Computed values

HSE12s+SOC predicts that the (112̄0) surface of CaHgBr₂ in R3̄m, No. 166 (6.2 Å thick film) has a theoretical smallest direct gap of 3.438 eV.
HISS predicts that the (010) surface of Ag₂TeS₂Se in Cmc2₁, No. 36 (12.6 Å thick film) has a theoretical smallest direct gap of 2.560 eV.
HSEsol gives Mg₂ZnO₃ in Cmc2₁, No. 36 a theoretical smallest direct gap of 4.147 eV.
HSE06 hybrid DFT gives the (110) surface of Sr2Ta2O7 in C2/m (11.2 Å film) a theoretical smallest direct gap of 5.472 eV. Measurements on bulk Sr2Ta2O7 (Cmcm) find a band gap of 4.5 eV.
HSE06 hybrid DFT gives LiTaRuSi in F-43m a theoretical smallest direct gap of 2.278 eV.
DFT-LDA gives the (001) surface of CoPSe in P2₁3, No. 198 (8.3 Å thick film) (remark: doubtful: the gap is so narrow that the bands may be crossed or inverted) a theoretical smallest direct gap of 0.197 eV.
GGA-PBEsol gives RbCl₂ in I4/mmm, No. 139 a theoretical smallest direct gap of 2.598 eV.
HSEsol gives a sheet of CoTeI in C2/m, No. 12 (N = 3 layers) a theoretical smallest direct gap of 1.397 eV.
HSE12s gives the (110) surface of K₂LiInAs₂ in Cmce, No. 64 (9.9 Å thick film) a theoretical smallest direct gap of 1.347 eV.
HSE06 hybrid DFT gives the (100) surface of RbAuS2 in P4/mbm (15.3 Å film) a theoretical smallest direct gap of 2.304 eV.
MS0 predicts that B₅P₂AsSb₂ in R3m, No. 160 has a theoretical smallest direct gap of 1.909 eV.
HSE06 hybrid DFT predicts that CsRhSe₂ in P3̄m1, No. 164 has a theoretical smallest direct gap of 2.154 eV.